Computed values

Crystal & Symmetry & Case & Theory & Remark & Result \\
\hline
Cu (copper) & Fm-3m, no. 225 & random distribution of interstitial oxygen, 2.9 defects per 100 lattice sites, static lattice, directionally averaged & LDA + Kubo-Greenwood on PBEsol geometries & not checked against measurements & residual resistivity 18.6 μΩ cm; residual resistivity per defect concentration 6.4 μΩ cm per % of sites \\
solid Zr(C12H17)(C7H7) (C12H17 has SMILES C=C[CH-]C1=CCC2CC1C2(C)C, C7H7 has SMILES C1=CC=C[CH-]C=C1) & - & molecular crystal, space group P212121, 4 formula units per primitive cell, an ordered model of a disordered crystal & rev-vdW-DF2 & this method missed its lab check on differences between like compounds; this functional's sublimation energies depend on the pseudopotentials & static sublimation energy (no vibrations) 125.1 kJ/mol; sublimation enthalpy at 298 K (estimated as the static energy minus 2RT) 120.2 kJ/mol; energy to separate the crystal into unrelaxed molecules 128.2 kJ/mol; energy change of a free molecule on relaxing from its shape in the crystal -3.0 kJ/mol \\
free pair of neutral molybdenum and cadmium atoms & - & lowest-energy spin-unrestricted solution found & scalar-relativistic MP2 & unlike r2SCAN's & net number of unpaired spins (1.4 Å apart) 2; net number of unpaired spins (1.5 Å apart) 2 \\
Mg3Ni2Ga & Fd-3m & r2SCAN structure & DFT-r2SCAN & - & ballistic conductance per area (across the (001) plane) 0.485 ×10¹⁵ S/m²; ballistic conductance per area (across the (110) plane) 0.508 ×10¹⁵ S/m²; ballistic conductance per area (across the (111) plane) 0.483 ×10¹⁵ S/m² \\
Mo(110) with a (2×1) array of threefold-coordinated O adatoms at a coverage of 0.5 ML & - & reaction Hf(NMe2)4 → C8H23HfN4* + H* (by C-H scission, on the surface's metal atoms; Hf(NMe2)4 = tetrakis(dimethylamido)hafnium), 1.12 nm² of surface per supercell & RPBE//r²SCAN+rVV10 & not checked against measurements; other bonds change too & reaction energy (from the separated reactants to the adsorbed products, with the surface annealed) 0.66 eV \\
a-Al2O3 with a surface OH coverage of 7.2 per nm² & - & reaction APTES → C9H22NO3Si* + H* (by N-H scission; APTES = (3-aminopropyl)triethoxysilane), 1.11 nm² supercell, gas pressure 10 Pa & transition-state theory on rev-vdW-DF2//r²SCAN+rVV10 & this method missed its lab check on sticking probabilities; crowded by its periodic images; one patch of a glass that a learned potential made; the slab has a lower form; with estimated vibrations & log10 of the rate constant of the reaction from the adsorbed state in s⁻¹ (250 °C) -1.7 \\
W segregated to the coincidence interface between Mo(110) and TiN(001) & - & area per solute 0.84 nm², supercell with 12:10 surface cells, rotation angle 26.2°, in-plane strains in TiN of -1.9% and -4.1% & DFT-PBEsol & the same calculation in r2SCAN missed its lab check; an idealized interface, with no sites tried inside the TiN; the fracture surfaces are metastable & Rice-Wang change in the work of separation per solute atom (negative if embrittling) (solute on the TiN fracture surface) 5.56 eV \\
gas-phase dissociative electron attachment e⁻ + SnMe3(CH2tBu) → SnMe2(CH2tBu) + CH3⁻ & - & - & ωB97M-V//ωB97X-D3(BJ) & not checked against measurements & thermochemical threshold energy at 0 K 2.92 eV \\
HfO2:Ce (Pca2₁, Ce on 18.8% of cation sites) & - & zero external stress, single Hf26Ce6O64 SQS cell, concerted ferroelectric switching by O migration across the cation layers via Pbcm & r²SCAN+rVV10 & this method missed its lab check; real films switch at far lower fields & intrinsic coercive field from the path's steepest slope (forward) 15.2 MV/cm; intrinsic coercive field from the path's steepest slope (backward) 14.6 MV/cm \\
a 3-atom Co cluster on bare InP(110) & - & lowest form found, including any reaction with the surface & DFT-PBEsol & the same calculation in r2SCAN+rVV10 missed its lab check; an atom lies within the surface; it reacts with the surface, and a lower structure may well be missing & binding energy per atom against isolated adatoms (positive if bound) 1.20 eV; energy per atom relative to the bulk metal 0.69 eV; binding energy per atom against free atoms (positive if bound) 5.13 eV \\
monoclinic ZrO2 & P21/c & Si on Zr's site next to a vacancy of O, charge +2, on the O site with 4 Zr at 2.15 to 2.27 Å and the O site with 3 Zr at 2.05 to 2.16 Å, atom: Si with 4 O at 1.66 to 1.70 Å, part of the defect & PBEsol ΔSCF on r²SCAN geometries & such values missed their lab check; the frozen core may make Si's shifts 10 to 20% too large & core-level Si 2p binding-energy shift (relative to Si on Zr's site at charge 0) 0.20 eV \\
gaseous Ta(SH)⁻ & - & quartet, anion of: (sulfanyl)tantalum & ωB97X-D3(BJ) & - & Ta-S distance 2.427 Å \\